RPBE//rev-vdW-DF2 gives CH₂CHCH₂O* + O* → CH₂CHCHO* + OH* on Ru(0001) a ΔE‡ from the separately adsorbed reactants of 1.66 eV.
LAK on r2SCAN geometries predicts that an O atom (bonded to 2 In and 1 Ga; 3.25 Å from the defect) at interstitial H (charge +1; as a hydroxyl; nearest metals Ga at 2.3 Å, Ga at 2.4 Å, Ga at 2.6 Å, Zn at 2.7 Å and In at 2.7 Å) in amorphous phase of In-Ga-Zn-O with 2:2:1 cation stoichiometry (remark: such values missed their lab check; a learned potential made the glass) has a ¹⁷O NMR quadrupolar coupling parameter C_Q of 3.95 MHz.
B2GP-PLYP-D3(BJ)//ωB97X-D3(BJ) predicts that the gas-phase dissociative ionization e⁻ + InMeF → InMe⁺ + F + 2 e⁻ (remark: not checked against measurements) has a thermodynamic threshold energy at 0 K of 10.92 eV.
DFT-HSE06 gives a nearest-neighbor W_{In}–V_{Ga} pair in ZnGaInO₄ in P2/m (with its cations ordered, in its lowest form at each charge) (remark: the supercell may bias an open shell's anisotropy; not checked against measurements) a gradient of formation energy against tensile biaxial strain, (001) plane, charge +2, p-type limit (EF at VBM) of 120 meV/% and a slope of defect formation energy vs. tensile strain, uniaxial stress along [100], charge +2, Fermi level at the valence band edge of 37 meV/%.
r2SCAN+rVV10 gives MoCl₅ on am-SiO₂ with a surface Si-CH₃ concentration of 4.1×10¹⁴ cm⁻² (coverage 0.69 per nm², intact) (remark: not checked against measurements; one small patch, and a learned potential made the glass) an adsorption energy (negative if bound) of -0.54 eV.
DFT-r2SCAN predicts that antipolar orthorhombic (Pbca) HfO2 with Sc on 6.25% of the cation sites, compensating vacancies on 1.56% of the O sites and uncompensated vacancies on 1.56% of the O sites (stress-free, one quasi-random Hf30Sc2O62 cell) (remark: not checked against measurements) has a ΔE vs. Pca2_1 of -10.5 meV per formula unit.
HISS predicts that a nearest-neighbor Sb_{Si}–Nᵢ pair in diamond cubic Si (net spin 1 μB at charge +1 and 0 μB at charge 0) (remark: other motions may carry the capture; such barriers missed their lab check, and real ones can be far lower) has an activation barrier for capture of an electron at charge +1, Marcus model of 0.04 eV.
DFT-r2SCAN gives an In atom (bonded to 5 O; 3.52 Å from the defect) at an O vacancy (charge 0; the missing O was bonded to 1 In and 2 Ga; nearest metals Ga at 2.0 Å, In at 2.0 Å, Ga at 2.7 Å, Ga at 3.2 Å and In at 3.5 Å) in a-InGaO (In:Ga = 3:1) (remark: such values missed their lab check, which had only other elements; a learned potential made the glass) a ¹¹⁵In quadrupole coupling C_Q (eQV_zz/h) of -195 MHz and an asymmetry parameter of the nuclear quadrupole interaction of 0.53.
HSEsol gives V_{Si} in zircon-type ZrSiO₄ (in its lowest form at each charge) (remark: the same atoms are lower as another defect; a doubtful state; not checked against measurements) a charge-state transition level (−/0) referenced to the VBM of 2.29 eV, a dε(0/-1)/dP, referenced to the VBM of -1 meV/GPa and a pressure coefficient of the (0/-1) transition level relative to the conduction band, as depth below the CBM of 27 meV/GPa.
r2SCAN on r2SCAN+rVV10 geometries predicts that a surface Al atom (bonded to 3 N, and to C of the adsorbate; 0.1 Å above the adsorbate-free surface's top heavy atom; one of 2 alike) beside intact adsorbed InMe3 on bare AlN(10-10) (coverage 1.08 per nm²) (remark: partly dissociated, with a bond stretched by over 18%; at best metastable, as a reacted form is lower) has a ground-state partial charge on Al from Bader analysis of 2.38 e and a Bader charge on Al in the core-hole state, including the charge of the hole of 2.58 e.
DFT-r2SCAN predicts that cleavage through a sheet of Ir on Cu sites in the (111) plane of Cu in Fm-3m (4.52 Ir per nm² or 1 per 4 primitive cells of the plane, neutral cell, cut between atomic planes 2.06 Å apart) has a rigid-body separation energy E_sep at a crack opening of 0.25 Å of 0.326 J/m^2, a rigid-body separation energy E_sep at a crack opening of 0.45 Å of 0.800 J/m^2, a rigid-body separation energy E_sep at a crack opening of 0.65 Å of 1.287 J/m^2, a rigid-body separation energy E_sep at a crack opening of 0.9 Å of 1.820 J/m^2, a rigid-body separation energy E_sep at a crack opening of 1.4 Å of 2.555 J/m^2 and a rigid-body separation energy E_sep at a crack opening of 2.2 Å of 3.101 J/m^2.
r2SCAN+rVV10 predicts that (diisopropylamino)silane adsorbed on a full inhibitor layer of (dimethylamino)trimethylsilane (bound by SiMe3(NMe2) → SiC5H14N* + ½ H2; 2.0 per nm²), less one molecule per cell, on clean (110) facet of W (1.48 nm² cell) has a nearest-neighbour distance from the molecule's Si to surface W of 2.52 Å, a precursor Si height relative to the top of the undisturbed layer (highest heavy atom) of -2.9 Å and an adsorbate net charge from Bader analysis of -0.81 e.
rev-vdW-DF2 predicts that the reaction Ir(EtCp)(cod)* + O* → Ir(cyclo[C(CHCH3)CHCHCHCH])(cod)* + OH* on Ir(111) (cod: 1,5-cyclooctadiene) has a C–H distance in the transition state, breaking bond of 1.51 Å, a transition-state H–O distance for the bond being formed of 1.12 Å, a transition-state imaginary-mode wavenumber with immobile slab atoms, sign dropped of 744 cm⁻¹, a q_Bader(ads) at the TS of -0.20 e and a ZPE correction to Ea,fwd of -0.18 eV.
DFT-HSE06 gives Ge_{N} in beta-Si₃N₄ (charge 0, spin 1/2, on the N site with 3 Si at a mean 1.73 Å, about C3h symmetry, nucleus: N with 3 Si at 1.73 Å, 5.77 Å from the atom with the most spin, mean of 2 alike) (remark: this charge is never the stable one) a smallest-magnitude principal value of the ¹⁴N hyperfine tensor of 0.33 MHz, a nitrogen-14 hyperfine interaction tensor eigenvalue with the middle absolute value of 0.33 MHz, a largest-magnitude principal value of the ¹⁴N hyperfine tensor of 1.02 MHz and a core polarisation term of the ¹⁴N isotropic HFCC of -0.18 MHz.
r2SCAN+rVV10 gives C₂H₄/NiAl(110), clean surface (coverage 1.08 per nm², intact) a Bader charge on the adsorbate (net, positive for electron loss) of -0.26 e and a Δφ upon adsorption of -0.54 eV.
rev-vdW-DF2 predicts that Mo(cyclo[CCHCHCHCH])CpCl2 adsorbed on Mo(110) (remark: this method missed its lab check; some starts fell apart, so it may be short-lived) has a formation energy referenced to solid Mo and gas-phase CH₄, HCl and H₂ of 4.41 eV.
B3LYP-D4/C-PCM gives the first transition state in the aqueous cleavage of the Si-N bond of Si(OH)3-NHSiH3 (a cluster model of silicon nitride) by OH⁻ with N(CH3)4⁺ (3 further explicit waters, etchant at 1 mol/L, its parts already together, associative path; at this point: Si-O forms) a length of the Si–N bond to the leaving group of 1.714 Å, an absolute value of the imaginary frequency of 165 cm⁻¹, a forming Si–O bond distance of 2.443 Å and an entering group–reaction centre–leaving group angle of 81 degrees.
scalar-relativistic r2SCAN gives a neutral Al atom interacting with a neutral Ag atom in vacuum (lowest electronic state found, spin-unrestricted) a number of spin-up minus spin-down electrons with the atoms 0.2 Å apart of 0.00, a number of spin-up minus spin-down electrons with the atoms 0.25 Å apart of 0.00, a number of spin-up minus spin-down electrons with the atoms 0.3 Å apart of 0.00, a number of spin-up minus spin-down electrons with the atoms 0.35 Å apart of 2, a number of spin-up minus spin-down electrons with the atoms 0.4 Å apart of 2 and a number of spin-up minus spin-down electrons with the atoms 0.45 Å apart of 2.
ωB97M-V//PBE0-D3(BJ) predicts that the gas-phase reaction Ti(OtBu)4 + H2S → Ti(OtBu)3(SH) + tBuOH (remark: not checked against measurements; the saddle lies below the separated products; the barrier from the reactants' complex may be much higher) has a one-step enthalpic barrier at 298 K, measured from the isolated reactants of 35.2 kJ/mol, a GTS − ΣG(separated reactants) at 298 K and 1 bar, one step of 87 kJ/mol, a GTS − ΣG(separated reactants) at 500 K and 1 bar, one step of 122 kJ/mol and a GTS − ΣG(separated reactants) at 700 K and 1 bar, one step of 156 kJ/mol.
ωB97X-D3(BJ) predicts that gaseous CoF2Cl⁻ (quartet, anion of: chlorodifluorocobalt) has a cobalt–fluorine distance (centre to ligand) of 1.838 Å, a Co-Cl internuclear distance of 2.247 Å, a Cl-Co-F bond angle of 119 degrees and an angle between two Co–F bonds of 122 degrees.
CCSD(T)//ωB97X-D3(BJ) predicts that the gas-phase dissociative ionization e⁻ + GaMeBr2 → GaMeBr + Br⁺ + 2 e⁻ (remark: not checked against measurements) has a thermodynamic threshold energy at 0 K of 15.47 eV.
B2GP-PLYP-D3(BJ)//ωB97X-D3(BJ) predicts that the gas-phase dissociative ionization e⁻ + AcOnBu → CH3CH2CH2CH2OCO + CH3⁺ + 2 e⁻ (parent molecule: butyl acetate) (remark: this method's mean absolute error is over its lab check's limit) has a thermodynamic threshold energy at 0 K of 13.68 eV.
ωB97M-V//r2SCAN+rVV10 predicts that HCl on the pristine TiO₂-terminated (001) surface of tetragonal SrTiO₃ (coverage 0.83 per nm², intact) (remark: not checked against measurements; the real surface's reconstruction is left out; at best metastable, as a reacted form is lower in r2SCAN+rVV10) has an adsorption energy (negative if bound) of -0.20 eV.
r2SCAN+rVV10 on rescaled PBEsol geometries gives the (201) AlRu surface in Pm-3m (unreconstructed, vicinal to Al-ended (100), lowest-energy edge termination in PBEsol at midway chemical potentials, whose least coordinated atom is Al with 6 neighbours, with 0.5 more Al atoms per period than the crystal and its terraces would have) (remark: not checked against measurements) a γ_surf (chemical potentials midway between the pure elements' limits) of 2.2 J/m^2.
r2SCAN-D4//ωB97X-D3(BJ) predicts that the gas-phase atomization of SeBr to Se + Br (remark: not checked against measurements) has an energy required to break the bond at T = 0 K of 2.50 eV.
r2SCAN+rVV10//PBE0-D3(BJ) predicts that the gas-phase reaction SiH3OH → SiH2O + H2 (remark: the same calculation in ωB97M-V missed its lab check on main-group barriers) has a ΔH‡ at 298 K for one step of 253.3 kJ/mol.
PBE0-D3(BJ)//ωB97X-D3(BJ) gives the gas-phase ion-pair formation e⁻ + HtBu-amd → CH3C(NH)NC(CH3)3⁻ + tBu⁺ + e⁻ (parent molecule: N,N'-di-tert-butylacetamidine) (remark: not checked against measurements) a thermodynamic threshold energy at 0 K of 7.89 eV.
HSE06 on r2SCAN geometries predicts that an O atom (bonded to 1 In and 3 Zn; 3.82 Å from the defect) at interstitial H (charge +1; as a hydroxyl; nearest metals Zn at 2.3 Å, Zn at 2.5 Å, Zn at 2.5 Å, In at 2.6 Å and Ga at 2.7 Å) in amorphous phase of In-Ga-Zn-O with 1:1:4 cation stoichiometry (remark: such values missed their lab check; a learned potential made the glass) has a ¹⁷O NMR quadrupolar coupling parameter C_Q of 2.73 MHz.
TASK on r2SCAN geometries predicts that SiGe (F-43m) with B on 6.25% of the Ge sites (1.5×10²¹ cm⁻³) (ordered alloy, periodic array of neutral dopants, at the undoped r2SCAN lattice, no spin-orbit coupling) (remark: the same calculation in HSE06 missed its lab check) has a theoretical energy gap change due to doping, between the band edges of host character of -0.053 eV.
transition-state theory on optB88-vdW//r2SCAN+rVV10 predicts that pentanenitrile adsorbed on amorphous HfO2 with 6.7 OH per nm² (1.19 nm² cell) (remark: not checked against measurements; one patch of a glass that a learned potential made) has an activation energy of non-dissociative desorption at 250 °C (Arrhenius) of 1.08 eV, a log10 of the first-order rate constant for molecular desorption in s⁻¹ at 150 °C of 4.8, a log10 of the first-order rate constant for molecular desorption in s⁻¹ at 250 °C of 7.3, a log10 of the first-order rate constant for molecular desorption in s⁻¹ at 350 °C of 9.0 and a log10 of the first-order rate constant for molecular desorption in s⁻¹ at 450 °C of 10.2.
DFT-r2SCAN predicts that a Zn atom (bonded to 4 O; 3.15 Å from the defect) at an O vacancy holding one H (charge +1; as H on metal; the missing O was bonded to 4 In and 1 Zn; nearest metals Zn at 1.9 Å, In at 2.4 Å, In at 2.6 Å, In at 2.8 Å and In at 2.8 Å) in a-InZnO (In:Zn = 5:1) (remark: not checked against measurements; a learned potential made the glass; without the cell's charged background, about 0.2 eV higher per unit of positive charge; with the core hole its sign may differ) has an initial-state zinc 1s core-electron binding energy minus its mean value in the film without defects of 0.27 eV and an initial-state Zn 1s core-level binding energy shift relative to the same atom in the defect-free structure of 0.09 eV.
r2SCAN+rVV10 predicts that HfO₂ (Pbcn, SG 60) with lead at 3.12% of cation sites, charge neutrality being kept by oxygen vacancies at 1.56% of oxygen sites (stress-free, one quasi-random Hf31PbO63 cell) (remark: not checked against measurements) has a ΔE vs. Pca2_1 of 71.4 meV per formula unit.